Simulation summary

* Pd2Ir2Si3Ge (space group Pm): DFT-LDA DOS near EF (about ±0.2 eV) 0.201 states/eV per atom
* FeMn (space group Pm-3m): optB86b-vdW DOS near EF (about ±0.2 eV) 1.150 states/eV per atom, average Fermi velocity 3.073 10⁵ m/s, spin polarization near EF 51.65 %, largest on-site spin moment 1.611 μ_B